First-principles data

Within r2SCAN meta-GGA, iridium silicide (Ir$_3$Si) (I4/mcm) is found to have a Drude plasma frequency in the a direction of 2.5 eV and a plasma frequency ω$_p$ along c of 2.8 eV.
magnesium indium nitride (Mg$_6$In$_2$N) (Fm$\bar{3}$m) was studied in r2SCAN meta-GGA, where its unscreened plasma energy ħω_pl equals 5.4 eV, its Fermi velocity v$_F$ (rms) equals 0.75 ×10⁶ m/s, its total DOS at the Fermi level (both spins) equals 0.38 per eV per atom, its Eliashberg coupling constant λ equals 0.41, its transport e-ph coupling strength (λ$_{tr}$) equals 0.39 and its energy below which phonons contribute 50% of the transport coupling constant λ$_{tr}$ equals 18 meV.
Within r2SCAN meta-GGA, MoPt2-type WPt$_2$ is found to have a Drude plasma frequency in the a direction of 8.3 eV, an ω$_p$ (E ∥ b) of 5.2 eV and a plasma frequency ω$_p$ along c of 4.0 eV.
Within PBEsol with spin–orbit coupling, vanadium tin antimonide (V$_6$SnSb) (Pm$\bar{3}$) is found to have an unscreened plasma energy ħω_pl of 2.8 eV, a Fermi velocity v$_F$ (rms) of 0.23 ×10⁶ m/s, a total DOS at the Fermi level (both spins) of 0.82 per eV per atom, an Eliashberg coupling constant λ of 0.62, a transport e-ph coupling strength (λ$_{tr}$) of 0.60 and an energy below which phonons contribute 50% of the transport coupling constant λ$_{tr}$ of 26 meV.